Simulation summary

Calculations on a vanadium-on-Ti substitution (6-fold site) in NiTi2 (Fd-3m, No. 227) (1 in every 16 substituted) with DFT-HSE06 yield an energy of substitution of 0.87 eV.
Calculations on Ge substituting for Ga (site 3 of 3) in InGa4Al3P8 (Pm) (1 in 8) with DFT-r2SCAN yield a unit-cell parameter a of 6.762 Å, a b-axis length of 7.821 Å, a c of 6.750 Å, a ⟨d⟩ from the doped site to its 4 NNs of 2.414 Å and a ΔV/V (per-atom volumes) of 0.473 %.
With DFT-PBEsol, we obtain for the point defect Si_In in Fe7InN2 (Fm-3m, No. 225) (1 in every 4 substituted) an electronic density of states near the Fermi level (within about 0.4 eV) of 1.098 states/eV per atom, an electron spin polarization in an energy window around EF of -22.97 % and a largest atomic spin magnetic moment of 3.027 μ_B.
With PBEsol+DMFT, we obtain for the point defect Zn_Al (site 1 of 4) in Al2Cu3Ni (P3m1, No. 156) (with 25% zinc) a largest screened d-shell local moment in the paramagnetic phase of 0.271 μ_B and a maximum instantaneous local moment of a d shell of 1.013 μ_B.
With DFT-PBEsol, we obtain for the (110) ordered SrMg0.5Zn0.5 surface (Fm-3m, No. 225) (film thickness 11.2 Å) an electronic density of states near the Fermi level (within about 0.2 eV) of 0.934 states/eV per atom.
With DFT-r2SCAN, we obtain for C4NbTa2Ti (P4/mmm, No. 123) a unit-cell parameter a of 3.142 Å, a c of 8.854 Å, a volumetric mass density of 10.46 g/cm^3, a mean NN distance of 2.184 Å and a shortest interatomic distance of 2.168 Å.
With r2SCAN+D3(BJ), we obtain for S2Se2SnZr (C2/m, No. 12) a cell volume per atom of 24.8 Å³/atom.
With PET-OMAD-S (machine-learned potential), we obtain for the (100) Ge5Si surface (P21, No. 4) (11.8 Å film with H-terminated surfaces) a surface energy γ relative to the bulk crystal and gas-phase H2 of 0.336 J m-2.
Calculations on the (110) CdHg2Se2Te surface (Cmc21, No. 36) (film thickness 19.8 Å) with PBEsol+D3(BJ) yield a valence band maximum below the vacuum level of 5.21 eV.
Calculations on the (100) Rh2SnTi surface (I4/mmm, No. 139) (film thickness 4.1 Å) with r2SCAN+SOC (remark: doubtful: it includes the strain energy of another functional's geometry) yield a surface energy σ of 1.90 J m-2.
With DFT-HSE06, we obtain for the (100) Co2InNb2 surface (P4/mbm, No. 127) (film thickness 3.5 Å) a work function Φ of 4.16 eV.
Calculations on ordered Sr1.5Ca0.5GeO4 (Amm2, No. 38) with vdW-DF3-opt2 yield a computed band gap of 2.89 eV.